DFT results

Ca2O16Ti7 in R-3, No. 148 was studied in r²SCAN, where its √⟨u²⟩ per Cartesian component for Ca at 298 K equals 0.074 Å, its √⟨u²⟩ per Cartesian component for Ti at 298 K equals 0.066 Å and its √⟨u²⟩ per Cartesian component for O at 298 K equals 0.073 Å.
V3Se4 in C2/m was studied in r²SCAN, where its √⟨u²⟩ per Cartesian component for V at 298 K equals 0.080 Å and its √⟨u²⟩ per Cartesian component for Se at 298 K equals 0.076 Å.
Within r²SCAN, In4O12Sn3 in P1, No. 1 is found to have a √⟨u²⟩ per Cartesian component for In at 298 K of 0.069 Å, a √⟨u²⟩ per Cartesian component for Sn at 298 K of 0.064 Å and a √⟨u²⟩ per Cartesian component for O at 298 K of 0.082 Å.
Within r²SCAN+U, Ni2FeNbO6 in R3 is found to have a √⟨u²⟩ per Cartesian component for Ni at 298 K of 0.067 Å, a √⟨u²⟩ per Cartesian component for Fe at 298 K of 0.066 Å, a √⟨u²⟩ per Cartesian component for Nb at 298 K of 0.059 Å and a √⟨u²⟩ per Cartesian component for O at 298 K of 0.073 Å.
Within r²SCAN+U, Ca2Mo3O8 in P63mc, No. 186 is found to have a √⟨u²⟩ per Cartesian component for Ca at 298 K of 0.089 Å, a √⟨u²⟩ per Cartesian component for Mo at 298 K of 0.074 Å and a √⟨u²⟩ per Cartesian component for O at 298 K of 0.091 Å.
Within r²SCAN+U, LaFe2SnO6 in P1 is found to have a √⟨u²⟩ per Cartesian component for La at 298 K of 0.083 Å, a √⟨u²⟩ per Cartesian component for Fe at 298 K of 0.074 Å, a √⟨u²⟩ per Cartesian component for Sn at 298 K of 0.063 Å and a √⟨u²⟩ per Cartesian component for O at 298 K of 0.084 Å.
Within r²SCAN, potassium sodalite (Al3ClK4O12Si3) is found to have a √⟨u²⟩ per Cartesian component for K at 298 K of 0.125 Å, a √⟨u²⟩ per Cartesian component for Al at 298 K of 0.071 Å, a √⟨u²⟩ per Cartesian component for Si at 298 K of 0.070 Å, a √⟨u²⟩ per Cartesian component for O at 298 K of 0.102 Å and a √⟨u²⟩ per Cartesian component for Cl at 298 K of 0.175 Å.
Nd3MnGaS7 in P63 was studied in r²SCAN, where its √⟨u²⟩ per Cartesian component for Nd at 298 K equals 0.092 Å, its √⟨u²⟩ per Cartesian component for Mn at 298 K equals 0.101 Å, its √⟨u²⟩ per Cartesian component for Ga at 298 K equals 0.091 Å and its √⟨u²⟩ per Cartesian component for S at 298 K equals 0.092 Å.
Within r²SCAN, F5O2Y3 in Pnma, No. 62 is found to have a √⟨u²⟩ per Cartesian component for Y at 298 K of 0.067 Å, a √⟨u²⟩ per Cartesian component for O at 298 K of 0.074 Å and a √⟨u²⟩ per Cartesian component for F at 298 K of 0.106 Å.
Cl6CrRb3 in R-3c, No. 167 was studied in r²SCAN+U+rVV10, where its √⟨u²⟩ per Cartesian component for Rb at 298 K equals 0.161 Å, its √⟨u²⟩ per Cartesian component for Cr at 298 K equals 0.121 Å and its √⟨u²⟩ per Cartesian component for Cl at 298 K equals 0.151 Å.
Within r²SCAN+rVV10, BaPdS2 in Cmcm, No. 63 is found to have a √⟨u²⟩ per Cartesian component for Ba at 298 K of 0.120 Å, a √⟨u²⟩ per Cartesian component for Pd at 298 K of 0.100 Å and a √⟨u²⟩ per Cartesian component for S at 298 K of 0.107 Å.
AlBaFO4Sr2 in I4/mcm, No. 140 was studied in r²SCAN, where its √⟨u²⟩ per Cartesian component for Ba at 298 K equals 0.082 Å, its √⟨u²⟩ per Cartesian component for Sr at 298 K equals 0.074 Å, its √⟨u²⟩ per Cartesian component for Al at 298 K equals 0.066 Å, its √⟨u²⟩ per Cartesian component for O at 298 K equals 0.092 Å and its √⟨u²⟩ per Cartesian component for F at 298 K equals 0.093 Å.